First-principles data

[r2SCAN+rVV10] unsupported 5-cation-layer slab model of the rutile (P42/mnm) GeO₂ (100) surface, bare surfaces (remark: not checked against measurements): mean QTAIM charge of the cations in cation plane 1 from the surface (top and bottom averaged) = 2.45 e, mean QTAIM charge of the cations in cation plane 2 from the surface (top and bottom averaged) = 2.58 e, mean QTAIM charge of the cations in cation plane 3 from the surface (top and bottom averaged) = 2.59 e
[rev-vdW-DF2 with HSE06 band edges] zinc-blende GaP (space group F-43m), interstitial Mg, with the pure elements as reservoirs (remark: a lower state may be missing; not checked against measurements): defect formation enthalpy with the Fermi energy at midgap = 2.04 eV, favored charge state for the Fermi level at the gap center = 2 e
[PBE0-D3(BJ) on r2SCAN+rVV10 geometries] hydrogenated amorphous silicon carbonitride (a-SiCN:H, 21 at.% H, Si₄₆N₃₂C₂₆H₂₈ cell), reaction Si-C + NH3 → Si-NH2 + H-C of one molecule with one Si-C bond, mean from a sample of 3 typical bonds (remark: barely checked against measurements; the glass is a bond-switching model; this glass's gap and easiest reactions may be those of defects; probably about 0.2 eV too low, to judge by coupled cluster on molecules; many such bonds gave no path; at some sites a higher saddle may lie on the way): E(TS) − E(free molecule) − E(empty glass) = 1.82 eV
[DFT (LDA)] perovskite SrTiO3 with 5 Ba for Sr in 8 formula units, one quasi-random cell, stress-free, space group Cm, pseudocubic axes a ≤ b ≤ c (remark: not checked against measurements): unit-cell dimension a = 3.910 Å, b-axis length = 3.914 Å, lattice constant c = 3.914 Å, formula unit volume Vfu = 59.90 Å3, average bond angle at the anions bridging octahedra = 175.4 degrees, maximum absolute deviation of the lattice angles α, β, γ from 90° = 0.1 degrees
[DFT-r2SCAN] ytterbium-doped wurtzite AlN (4.17% of cation sites), zero stress, single Al₄₆Yb₂N₄₈ SQS, homogeneous polarization switching via the nonpolar h-BN-like phase (remark: the same calculation in r2SCAN+rVV10 missed its lab check; real films switch at far lower fields): forward intrinsic coercive field (maximum-slope estimate from the switching path) = 30.7 MV/cm, theoretical intrinsic coercivity from the steepest slope of the polarization-reversal path, backward = 30.7 MV/cm
[transition-state theory on r2SCAN+rVV10] Si(100)-(2×1):H with one H on each dimer atom, etch step (*Si)2(*SiH)SiH + H2O(g) → (*Si)(*SiH)SiH(OH) + *SiH (H2O breaking the Si-Si back bond), surface area of 1.18 nm² per cell (remark: this method missed its lab check on barriers): log10 of the rate per empty site in s⁻¹ for gas-phase reactant at 1 Torr crossing the barrier at 25 °C = -19.4, log10 of the rate per empty site in s⁻¹ for gas-phase reactant at 1 Torr crossing the barrier at 250 °C = -10.1, log10 of the rate per empty site in s⁻¹ for gas-phase reactant at 1 Torr crossing the barrier at 600 °C = -5.0, log10 of the surface reaction rate constant in s⁻¹ at 25 °C, from the adsorbed state = -13.9, log10 of the surface reaction rate constant in s⁻¹ at 250 °C, from the adsorbed state = -3.3
[RPBE on rescaled r2SCAN geometries] CuAl₂ (space group I4/mcm, No. 140), interstitial C paired with Ti substituting for Al, θ phase structure, 96-site supercell, 2.01 Å apart, sharing 2 host neighbours, C beside 2 Al and 2 Cu (remark: not checked against measurements; the interaction reaches far, so further shells and periodic images may matter): binding energy (positive for attraction) = 0.115 eV
[DFT-HSE06] O_i in amorphous InGaZnO₄, at a site where it rests at charge 0 as a peroxide ion, with O bonded to Ga at 1.94 Å, Ga at 2.32 Å, and O bonded to Ga at 1.89 Å, Zn at 2.27 Å, Zn at 2.36 Å (remark: a learned potential made the glass; not checked against measurements, and a related check on crystals missed; one site in one model): trap level Et − Ev (0/−2) = 1.46 eV
[RPBE//r2SCAN+rVV10] rearranged form of amorphous SiO2 with F, after replacing 0.7 O per nm² by 2 F each, reaction O(surface) + F2(g) → 2 F(surface) + 1/2 O2(g), 1.45 nm² cell (remark: not checked against measurements; one patch of a glass that a learned potential made): average ΔE of reaction over the coverage range from zero to the present coverage = -4.28 eV
[PBEsol on r2SCAN geometries] InAs (space group F-43m), Zr on In's site at the coherent twin boundary on (111), a rotation twin, charge +1 (remark: not checked against measurements): dopant segregation energy at the site closest to the fault plane, taken from the side of the polar fault with the lower dopant energy, negative values meaning segregation is favored = -0.074 eV
[ωB97M-V//ωB97X-D3(BJ)] gaseous B(OtBu), name: (tert-butoxo)boron (remark: not checked against measurements): adiabatic ionisation energy (cation relaxes to weakly associated fragments) = 8.25 eV
[DFT (LDA)] polar orthorhombic (Pca21) HfO₂ with La on 6.25% of the cation sites and compensating vacancies on 1.56% of the O sites, film orientation (111), biaxial strain -2%, alloy model: one Hf₃₀La₂O₆₃ SQS, domain state: single, tensor axes: 1 = long axis, 3 = P direction from the fluorite reference (remark: not checked against measurements): elastic stiffness constant C11 = 425 GPa, elastic stiffness constant C22 = 385 GPa, elastic stiffness constant C33 = 380 GPa, elastic stiffness constant C23 = 140 GPa, elastic stiffness constant C13 = 150 GPa, elastic stiffness constant C12 = 180 GPa